DFT results

- Fe3Al2(100) (#43), 6.4 Å film: HISS (remark: doubtful: the cells may differ in a second way, such as a distortion that only some of them made, so their differences needn't come from the stated change) net magnetic moment 1.72 μB per atom
- MnCu2Ga(110) (#225), 8.3 Å film: HSE06 hybrid DFT net magnetic moment 1.09 μB per atom
- Fe8Ir(110) (#139), 12.1 Å film: r2SCAN meta-GGA net magnetic moment 2.58 μB per atom
- Cr8Co (#12): r2SCAN meta-GGA net magnetic moment 0.36 μB per atom
- hexagonal close-packed Ni: vdW-DF2 net magnetic moment 0.65 μB per atom [measured: Ni (Fm-3m): saturation moment per atom = 0.606 μB (at absolute zero)]
- RuIr2Co2, thin (0001)-oriented layer, about 10 Å thick (on the ordered crystal's own axes), with Rh for the outermost Ir: BEEF-vdW net magnetic moment 0.90 μB per atom
- TiPdIn(10-10) (#189), 4.4 Å film: r2SCAN meta-GGA net magnetic moment 0.31 μB per atom
- FeCuPd8Pt (Cm): MS1 net magnetic moment 0.53 μB per atom
- CrIr(110) (#123), 9.3 Å film: r2SCAN meta-GGA (remark: doubtful: the cells may be in different spin or electronic states, so their differences needn't come from the stated change) net magnetic moment 1.33 μB per atom
- Ti2CrIr (Fm-3m): r2SCAN+rVV10 net magnetic moment 0.21 μB per atom
- Ti5Co3Al2(110) (#123), 4.0 Å film: r2SCAN meta-GGA (remark: doubtful) net magnetic moment 0.09 μB per atom
- Co5Pd3 (P3m1), (11-20) surface, 5.2 Å film: DFT (PBEsol) net magnetic moment 1.25 μB per atom